Calculated properties

According to DFT-r2SCAN, a nearest-neighbor S_Si–Clᵢ pair in diamond cubic elemental silicon (Cs geometry, charge q = +1) has a Cl–Si bond length at the defect (64-site supercell, single k-point) of 2.051 angstrom, an average S–Si bond length (3 bonds of the defect S, 64-site supercell, single k-point) of 2.323 angstrom and a net integrated spin magnetization of 0 Bohr magnetons. According to r2SCAN+rVV10, a Cl atom (in ClH2Si; bonded to Si) of the adsorbed product of the step N-H* + SiH2Cl2 → N-SiH2Cl* + HCl on β-Si₃N₄ (0001) with surface densities of 6.0 nm⁻² for NH₂ and 6.0 nm⁻² for NH (adsorbed at an areal density of 0.67/nm²) (remark: the product may have lower forms) has a r(Cl-Si) of 2.09 angstrom and a Δz above the uppermost heavy atom of the adsorbate-free surface of 2.4 angstrom. At the r2SCAN+rVV10 level, a Cl atom (bonded to Si; one of 2 alike) of intact adsorbed SiHCl3 on bare a-InGaZnO₄ (adsorbed at an areal density of 0.86/nm²) (remark: one small patch, and a learned potential made the glass; partly dissociated, with a bond stretched by over 18%; at best metastable, as a reacted form is lower) shows a r(Cl-Si) of 2.02 angstrom and a Δz above the uppermost heavy atom of the adsorbate-free surface of 1.3 angstrom. According to r2SCAN+rVV10, a Cl atom (in ClSi; bonded to Si) of reacted SiCl4 (split into ClSi (on W) and 3 × Cl (on W)) on clean W(110) surface (adsorbed at an areal density of 0.88/nm²) (remark: other products may be lower) has a r(Cl-Si) of 2.05 angstrom and a Δz above the uppermost heavy atom of the adsorbate-free surface of 3.9 angstrom.